a-InGaZnO₄ (low density, 5.24 g/cc), In atom (with a share of the trapped electrons; neighbours O at 2.10, 2.12, 2.16 and 2.27 Å; nearest metal In at 2.67 Å; 4.92 Å from the defect) at interstitial H (charge -1; as a hydroxyl; nearest metals Ga at 2.6 Å, In at 2.7 Å, In at 2.7 Å, In at 2.9 Å and Zn at 3.0 Å) by HSE06 ΔSCF on r²SCAN geometries (remark: not checked against measurements; a learned potential made the glass; metals trap two of the electrons, and in HSE06 such forms are almost never as stable as charge +1; includes a lasting rearrangement of the glass; without the cell's charged background, about 0.2 eV higher per unit of positive charge) => core-electron binding energy shift ΔCEBE of In 3d from the In mean in the defect-free film -0.62 eV